formula; symmetry; method; result
AgZn2GaO4; I-42m; r2SCAN meta-GGA; "electron density of states mass 0.19 m_e; effective density of conduction states at 300 K 2.1e+18 per cm³; distance to the next conduction band 4.98 eV; hole mass 3.7 m_e; hole density of states mass 9.6 m_e; effective density of valence states at 300 K 7.5e+20 per cm³"
Ag2ZnGeTe4; I-4; r2SCAN+rVV10; "electron density of states mass 0.15 m_e; effective density of conduction states at 300 K 1.5e+18 per cm³; distance to the next conduction band 1.36 eV; hole mass 0.36 m_e; hole density of states mass 0.41 m_e; effective density of valence states at 300 K 6.5e+18 per cm³"
Mn5V4O12; C2/c; r2SCAN+U; "electron density of states mass 7.5 m_e; effective density of conduction states at 300 K 5.1e+20 per cm³; distance to the next conduction band of its spin 0.00 eV; distance to the conduction bottom of the other spin 0.62 eV; hole mass 14 m_e; hole density of states mass 8.4 m_e"
CDO-type zeolite silica; Cmcm; r2SCAN meta-GGA; "electron density of states mass 0.63 m_e; effective density of conduction states at 300 K 1.3e+19 per cm³; distance to the next conduction band 0.56 eV; hole mass 2.6 m_e; hole density of states mass 4.1 m_e; effective density of valence states at 300 K 2.1e+20 per cm³"
ordered Ge0.0625Si0.9375; P1; r2SCAN meta-GGA; "electron density of states mass 1.0 m_e; effective density of conduction states at 300 K 2.5e+19 per cm³; distance to the next conduction band 0.05 eV; hole mass 0.32 m_e; hole density of states mass 1.1 m_e; effective density of valence states at 300 K 2.9e+19 per cm³"
C13H9Cl2NO3S; P-1; r2SCAN+rVV10; "electron density of states mass 8.5 m_e; effective density of conduction states at 300 K 6.3e+20 per cm³; distance to the next conduction band 0.01 eV; hole mass 15 m_e; hole density of states mass 10 m_e; effective density of valence states at 300 K 8e+20 per cm³"
Tl2ErYS4; P2/m; r2SCAN+rVV10; "electron density of states mass 1.2 m_e; effective density of conduction states at 300 K 3.4e+19 per cm³; distance to the next conduction band 0.05 eV; hole mass 0.36 m_e; hole density of states mass 0.41 m_e; effective density of valence states at 300 K 6.6e+18 per cm³"
BaAl2O4 (barium aluminate); Ama2; r2SCAN meta-GGA; "electron density of states mass 0.47 m_e; effective density of conduction states at 300 K 8.1e+18 per cm³; distance to the next conduction band 1.39 eV; hole mass 1.8 m_e; hole density of states mass 2.2 m_e; effective density of valence states at 300 K 8.3e+19 per cm³"